Computed values

crystal  case  functional  remark  result
2,2,6,6-tetramethyl-3,5-heptanedione (enol) adsorbed on dried amorphous SiO2, with strained, exposed Si and 1.4 free OH per nm²  coverage 0.34 per nm², intact  r2SCAN+rVV10  one small patch, and a learned potential made the glass; the surface is metastable, as it has a lower form  net Bader charge on the adsorbate 0.02 e; vacuum level shift on adsorption -0.51 eV
CH3O adsorbed on Mo/N-terminated β-Mo2N(001)  -  rev-vdW-DF2  -  net Bader charge on the adsorbate -0.55 e; work function change on adsorption (one adsorbate per 1.08 nm²) -0.08 eV; highest harmonic wavenumber of the adsorbate 2952 cm-1